1. PdAu7Ag4 [P-1], neutral Au vacancy (site 2 of 4), 24-atom cell: r2SCAN mean outward shift of the defect site's first shell of neighbours -0.038 Å, largest shift of a host atom 0.075 Å
2. MnPdNiGa [I-4m2]: r2SCAN lattice constant a 3.924 Å, lattice constant c 6.926 Å
3. MgCd₃Hg₃S₇ [Cm]: PET-OMat-S (machine-learned potential) formation energy -0.53 eV/atom
4. CdZn₃S₃Se [Pmm2], Te substitutional on Se, 1 in 4: HSE06 calculated widest gap near the Fermi level 2.281 eV, calculated gap between filled and empty levels 2.281 eV
5. In₂Al₅P₂As₅ [Cm]: HSE06 calculated widest gap near the Fermi level 1.722 eV, calculated gap between filled and empty levels 1.722 eV
6. TaIr₅ [Cmmm], (100) surface plane, 5.8 Å film: r2SCAN+SOC calculated band gap 0.00 eV
7. VRu₂Zn [Fm3̄m]: vdW-DF-cx calculated band gap 0.00 eV
8. GaAl2N2As [P1], neutral As vacancy (site 1 of 2), 24-atom cell, from the pure elements: MS-PBEl (remark: doubtful: it includes the strain energy of another functional's geometry) formation energy 0.97 eV
9. dihafnium sulfide [P3̄m1], (112̄0) surface plane, 10.3 Å film: HISS+SOC calculated band gap 0.00 eV
10. In3Ga3SSe5 [Cm], sheet, 2 layers: HSE06+D3 (remark: doubtful) ionization potential 6.10 eV
11. Nb₂Ni₉Cu [P4/mmm], W substitutional on Nb, 1 in 8: r2SCAN+rVV10+SOC (remark: doubtful: it includes the strain energy of another functional's geometry) substitution energy 0.94 eV
12. FrLiWO₄ [I4̄], neutral vacancy on the W sublattice, 28-atom cell: PBEsol (remark: doubtful: the cell's symmetry or starting geometry may have kept it from a lower structure) net spin moment of the cell 5.999 μB, largest spin moment on one atom 1.218 μB
13. Ge₇C₅ [Cm], Al substitutional on Ge (site 5 of 7), 1 in 21: r2SCAN lattice constant a 12.22 Å, lattice constant b 3.133 Å, lattice constant c 9.553 Å, mean distance from the doped site to its 2 nearest neighbours 1.969 Å, change in volume per atom 0.187 %
14. In₂GaTe₂Se [I4mm], neutral vacancy on the Ga sublattice, 30-atom cell: HSEsol density of states within about 0.4 eV of the Fermi level 0.345 states/eV per atom
15. dicalcium nitride hydride [R3̄m], neutral vacancy on the Ca sublattice, 28-atom cell: LDA net spin moment of the cell 2 μB, largest spin moment on one atom 0.338 μB
16. Hf₂Zn₃In [Fmmm], neutral vacancy on the Hf sublattice (next to 2 Hf, 4 In and 8 Zn), 36-atom cell: N12 density of states within about 0.4 eV of the Fermi level 0.540 states/eV per atom